At the DFT (r2SCAN) level, the dicalcium silicide(111) surface in Fm$\bar{3}$m, #225 shows an E$_{vac}$ − E$_{VBM}$ of 2.88 eV.

At the r2SCAN linear response level, BiOsO$_{4}$ in Pnna, #52 shows a width of the magnon spectrum calculated by linear response of 143 meV, a Weiss temperature from linear-response exchange parameters of -552 K, a magnon velocity from linear response of 57.4 km/s and a mean-field T_N from linear-response exchange constants of 580 K.

At the AFQMC on cohesion (against r2SCAN) level, caesium cyanide in R3m, #160 shows a cohesive energy correction ΔE$_{coh}$ from AFQMC of 0.09 eV/atom.

According to r2SCAN+rVV10, Be3Bi2P4 in P-1 has a magnetization M of 0.00 μB/atom.

At the r2SCAN+U level, CoFe$_{2}$Sc$_{2}$O$_{7}$ in P6$_{3}$mc, #186 shows a spin-spiral stabilization energy relative to the most stable collinear configuration of 5.3 meV per magnetic atom, a spin rotation per unit length along the spiral propagation direction of 726 ° per nm, a spin-spiral period of 5 Å and an angle away from parallel or antiparallel alignment for the spiral's nearest rotating spins of 78 deg.

At the r2SCAN+U level, the MnSnO$_{4}$(11$\bar{1}$) surface in P2$_{1}$/c, #14 shows an E$_{vac}$ − E$_{VBM}$ of 7.26 eV.

According to DFT (r2SCAN), the TcAs$_{4}$(1$\bar{2}$0) surface in P$\bar{1}$, #2 (remark: perhaps lowered by a distortion) has a surface energy of 0.74 J m-2.

At the DFT (r2SCAN) level, Zr$_{2}$Nb$_{4}$Fe$_{7}$ in R$\bar{3}$m, #166 shows a heat of formation of -0.09 eV/atom.

According to r2SCAN+U, Y$_{3}$NiO$_{6}$ in P2$_{1}$/c, #14 has a calculated band gap E$_{g}$ of 1.25 eV.

According to hybrid DFT (HSE06), MgInAlSiS6 in P3_1, no. 144 has a calculated minimum direct band gap of 3.52 eV.

At the r2SCAN+rVV10 level, Sn2MoO4 in Pbam shows a mean atomic volume of 15.1 Å³ per atom.

At the DFT (r2SCAN) level, AuInHfO$_{5}$ in P2$_{1}$2$_{1}$2$_{1}$, #19 shows a calculated band gap E$_{g}$ of 2.22 eV.

At the r2SCAN+rVV10 level, FeNb3Se8 in P-3m1 shows a largest local moment of 3.49 Bohr magnetons, a magnetization of 0.00 T, an absolute value of the spin polarization at E$_{F}$ of 0.00 % and an energy by which FM order is favored over the best competing order of -33.5 meV per magnetic atom.

According to DFT (r2SCAN), Mn$_{6}$InSb in P$\bar{6}$m2, #187 has a heat of formation of -0.02 eV/atom.

According to DFT (r2SCAN), Zn3MoO6 in R3 has a ρ of 5.98 g/cm³, a formation energy with respect to competing phases of 67 meV atom⁻¹ and an atomization energy per atom of 4.49 eV/atom.

According to DFT (r2SCAN), BaNd2CuO5 in P4/mbm (remark: 4f moments left out; the magnetic order is undecided) has a largest local moment of 0.61 Bohr magnetons, a magnetization of 0.09 T and an energy by which FM order is favored over the best competing order of 0.0 meV per magnetic atom.

According to DFT (r2SCAN), Cd$_{8}$Os$_{3}$Nb$_{5}$O$_{28}$ in R$\bar{3}$m, #166 has a ρ of 7.20 g/cm³ and an atomization energy per atom of 5.22 eV/atom.

At the DFT (r2SCAN) level, Ti$_{2}$AuGa in Pmmn, #59 shows a magnetization M of 0.00 μB/atom.

According to r2SCAN+rVV10, Cu(OH)Br in P21/c has a largest local moment of 0.61 Bohr magnetons, a magnetization of 0.00 T and an energy by which FM order is favored over the best competing order of -27 meV per magnetic atom.

According to DFT (r2SCAN), Cu3SiO3 in P21 has a heat of formation of -1.44 eV/atom.

According to r2SCAN+rVV10, SiTeO$_{5}$ in P2$_{1}$/c, #14 has a mean atomic volume of 9.6 Å³ per atom.

According to DFT (r2SCAN), the Ti$_{3}$Ir$_{8}$Ga(001) surface in P4/mmm, #123 has a work function of 3.88 eV.

At the r2SCAN+rVV10 level, Cu$_{3}$WSe$_{5}$ in P$\bar{3}$, #147 shows a magnetization M of 0.00 μB/atom.

According to DFT (r2SCAN), Rh$_{2}$Si$_{3}$Bi in P2$_{1}$/m, #11 has a ρ of 7.68 g/cm³, a formation energy with respect to competing phases of 97 meV atom⁻¹, an atomization energy per atom of 5.01 eV/atom and a D(E$_{F}$) of 0.27 per eV per atom.

According to r2SCAN+rVV10, MgZrTe3 in P21/m has a ρ of 5.65 g/cm³, a formation energy with respect to competing phases of 18 meV atom⁻¹, an atomization energy per atom of 4.09 eV/atom and a D(E$_{F}$) of 0.09 per eV per atom.

According to r2SCAN+U, the (010) surface of NiRuSbO6 in Cmmm has an E$_{vac}$ − E$_{VBM}$ of 6.59 eV.

According to r2SCAN+rVV10, Bi$_{2}$TcO$_{5}$ in P4/ncc, #130 has a magnetization M of 0.00 μB/atom.

At the diffusion Monte Carlo on cohesion (with LDA's fixed nodes) level, Cs$_{3}$SI in Cmcm, #63 shows a DMC cohesive energy of 2.75 eV/atom.

According to DFT (r2SCAN), LaHf$_{4}$Mo$_{2}$ in Cmmm, #65 has a magnetization M of 0.00 μB/atom.

According to DFT (r2SCAN), the (111) surface of Mn3FeB2 in Fmm2 has a surface energy of 2.39 J m-2.

At the DFT (r2SCAN) level, Li4O in R-3m shows a heat of formation of -1.03 eV/atom.

According to DFT (r2SCAN), YPt$_{2}$In in Fm$\bar{3}$m, #225 has a bulk elastic modulus of 133 GPa.